DFT results

We ran DD-PBE0 on Mg4SSe3 in Pm-3m and found that its calculated Eg^dir is 2.889 eV.

When F6 Ni1 Sn1 in R-3 (at 5 GPa) is calculated with HSEsol, the lowest zone-center optical phonon frequency (negative if imaginary) is 161.7 cm-1.

When N2 Sc1 V1 in R-3m is calculated with r2SCAN, the formation enthalpy is -1.7 eV/atom.

We ran PBEsol on Cd1 Cl6 Sb1 Tl1 in P312 and found that its incompressibility is 17 GPa.

We ran LDA on half-Heusler ZrPtPb and found that its average volume per atom is 22 Å³/atom.

We ran HISS on Au2In3Ag in P-4m2 and found that its average volume per atom is 23 Å³/atom.

We ran PBEsol+D3(BJ) on Cu2GeSeTe2 in Cm and found that its near-Fermi-level density of states (DOS, window half-width ≈ 0.4 eV) is 0.290 states/eV per atom.

When Ag1 Mg1 O6 S1 Se1 in Cm is calculated with PBEsol, the formation enthalpy is -1.2 eV/atom.